DFT results

Calculations on Sr₂RhPtZn (Imm2) with r²SCAN yield a mean Sr Bader volume of 19.3 Å^3, a mean Rh Bader volume of 26.9 Å^3, a mean Pt Bader volume of 29.7 Å^3 and a mean Zn Bader volume of 19.5 Å^3. With r²SCAN, we obtain for Zr₉In₂Sn (P4/mmm) an electronic density of states N(EF) with SO coupling of 0.63 per eV per atom. With r²SCAN, we obtain for Mg5TiIr6 (Immm) an ε2^inter(3 eV) of 14 and an ε2^inter(5 eV) of 7.0. Calculations on Cs3Mo6O2(PO4)2(P2O7)4 (P-1) with r2SCAN+U yield an avg. Bader charge (Cs) of 0.93 e, an avg. Bader charge (Mo) of 2.43 e, an avg. Bader charge (P) of 3.89 e and an avg. Bader charge (O) of -1.48 e.